DFT results

Calculations on an O atom (bonded to 5 Zn; 3.15 Å from the defect) at an O vacancy with one H 2.1 Å away (charge -1; as H on metal; the missing O was bonded to 1 Ga and 2 Zn; the metals nearest to the vacant site are Ga at 1.4 Å, Zn at 1.7 Å, Zn at 1.7 Å, Zn at 2.9 Å and Ga at 3.2 Å) in amorphous oxide of Ga and Zn in the atomic ratio 1:5 with r²SCAN (remark: not checked against measurements; a learned potential made the glass; metals trap two of the electrons, and in HSE06 such forms are almost never as stable as charge +1; without the cell's charged background, about 0.2 eV higher per unit of positive charge; with the core hole its sign may differ) yield an initial-state O 1s binding-energy shift (relative to its element's mean in the defect-free film) of -0.36 eV and an initial-state O 1s binding-energy shift (relative to the same atom without the defect) of -0.04 eV. With r²SCAN, we obtain for Zn on Ga's site at the threading screw (c-type) dislocation in GaN in P63mc (Burgers vector [0001], line along [0001], lowest core structure found, one defect per 10.4 Å of line) (remark: this method missed its lab check in Si) a binding energy to the dislocation (positive if they attract, Fermi level at mid-gap, charge +1 at the core and -1 in the bulk) of 1.06 eV, a binding energy to the dislocation (positive if they attract, charge +1) of 3.27 eV, a binding energy to the dislocation (positive if they attract, charge 0) of 1.87 eV and a binding energy to the dislocation (positive if they attract, charge -1) of 0.70 eV. Calculations on the adsorbed product of the step W(CO)6 → W(CO)5* + CO* on pristine iridium (111) substrate (coverage = 0.98/nm2) with r2SCAN on r2SCAN+rVV10 geometries (remark: the product may have lower forms) yield a work function with the adsorbate of 5.82 eV. Calculations on H3O⁺-assisted cleavage of the Al–O bond by HF in water for the AlF2(H2O)-OAl(OH)2(H2O) cluster model of Al2O3 (route starting with metal binding of the new group, in 1 M pre-associated etchant with 3 extra explicit solvent waters) with r2SCAN-D4/SMD//B3LYP-D4 (remark: this method missed its lab check; the metal has fewer neighbors than in many solids, so may react far more easily than its film; the metal may hold too few waters; ωB97M-V's barriers on metals are below measured ones; forms with a further bridge, which can be much lower, were left out) yield a log10 of the Eyring rate per bond in s⁻¹ (25 °C, 1 mol/L of preassociated etchant) of 5.4. Calculations on a surface O atom (bonded to H and Hf, and to Si of the adsorbate; donating an H bond to Cl; 0.1 Å below the adsorbate-free surface's top heavy atom; one of 2 alike) beside intact adsorbed Si2Cl6 on amorphous HfO2 bearing 6.7 OH groups per square nanometer (coverage = 0.84/nm2) with PBEsol ΔSCF on r2SCAN+rVV10 geometries (remark: its lab check passed, but had no case like this; one small patch, and a learned potential made the glass; at best metastable, as a reacted form is lower) yield a core-level O 1s binding energy (from the vacuum level of the adsorbate-free surface, calibrated to one measured line) of 536.71 eV and a core-level O 1s binding-energy shift (relative to the substrate's own line) of 2.19 eV. With r2SCAN+rVV10, we obtain for 2D NbOF2 (monolayer, NbOI2 prototype) (structural relaxation initialized in a polar state) (remark: not checked against measurements; another form is lower than the polar one) a computed band gap of 0.5 eV. Calculations on a C atom (in C5H7O2; bonded to H and 2 C) of reacted acetylacetone (enol) (split into C5H7O2 (on Si) and H (on N)) on clean β-Si3N4(10-10) slab (coverage = 0.76/nm2) with r2SCAN ΔSCF on r2SCAN+rVV10 geometries (remark: not checked against measurements; other products may be lower; less sure, as electrons probably drifted into a level that the hole pulls down) yield a core-level C 1s binding-energy shift (relative to C bonded to H and 2 C in gaseous Hacac) of 0.51 eV and a final-state (screening) part of the C 1s shift (relative to C bonded to H and 2 C in gaseous Hacac) of -1.89 eV. With HSE06, we obtain for substitutional Mg on the Zr site adjacent to substitutional Cl on the O site (Mg_Zr–Cl_O) in monoclinic ZrO2 (q = -2, S = 1/2, 3-fold coordinated O site with a mean Zr–O distance of 2.09 Å, approximate C1 symmetry) a net spin on all the Cl atoms of 0.01 electrons, a net spin on all the Mg atoms of 0.00 electrons, a net spin on all the O atoms of 0.29 electrons and a net spin on all the Zr atoms of 0.70 electrons.